Computed values

## ScHf4N5 in I4/m, (310) surface
r2SCAN results
surface energy: 1.67 J/m²

## Cs4Li4Cu2Ga2Se5S3 in P1, (10-2) slab
r2SCAN results
surface energy: 0.38 J/m²

## In2SiSe4 in I222, (013) slab
r2SCAN+rVV10 results
surface energy: 0.26 J/m²

## Ta2Nb3C4 in C2/m, (001) surface
r2SCAN results
surface energy: 2.48 J/m²

## NdNiAl in P-62m, (11-21) surface, no spin
r2SCAN results
surface energy: 1.26 J/m²

## NbV2O6 in P21, (110) surface
r2SCAN results
surface energy: 0.91 J/m²

## BaSrMgMoO6 in F-43m, (111) surface
r2SCAN results
surface energy: 1.30 J/m²

## Sc2CoRu in Fm-3m, (311) surface
r2SCAN results
surface energy: 1.88 J/m²

## Sc3Ag2Zn2 in Immm, (112) slab
r2SCAN results
surface energy: 1.20 J/m²

## lithium strontium orthosilicate (Li2SrSiO4) in I-42m, (100) slab
r2SCAN results
surface energy: 1.12 J/m²

## Li3Ba4ZrSi4 in P-42m, (001) surface
r2SCAN+rVV10 results
surface energy: 0.40 J/m²

## Cu2SiTe3 in Cmc21, (110) slab
r2SCAN results
surface energy: 0.32 J/m²